Q: What does B3PW91 give for Cs2TeO2F4 (I4/mmm)?
A: The calculated smallest direct gap is 5.616 eV.